Simulation summary

Task: estimate the r²SCAN shifted to the HSE06 gap result for HfZrIr₂As₂ (space group Pm, no. 6).
Answer: calculated onset above band gap 0.04 eV, onset of direct absorption at 10 per μm 2.11 eV, direct absorption at 589 nm 10 per μm and efficiency of an ideal solar cell 0.5 μm thick by direct absorption 18.4 %